First-principles data

[PBEsol] Fe₅Al₂Si (space group Fmmm, no. 69), Zn-on-Al substitution, on 1 of 8 sublattice sites: unit cell dimension a = 5.547 Å, unit-cell edge length b = 5.546 Å, cell parameter along the c axis = 11.26 Å, average bond length at the dopant site (14 nearest neighbors) = 2.607 Å, volume change per atom = 0.043 %
[PBEsol] Ir₃CuAl₄ (space group P4/mmm, no. 123), neutral Ir monovacancy (site 2 of 2), 32-atom simulation cell: density of states within about 0.4 eV of the Fermi energy = 0.235 states/eV per atom
[r²SCAN] W3Cr (space group Fm-3m): density of states within about 0.2 eV of the Fermi energy = 0.435 states/eV per atom, mean carrier speed at the Fermi energy = 4.410 10⁵ m/s
[PET-MAD-S 1.6 (machine-learned potential)] ScWN₃(001) (space group P2₁/m, no. 11), t_film = 7.5 Å: γ_surf = 1.01 J/m2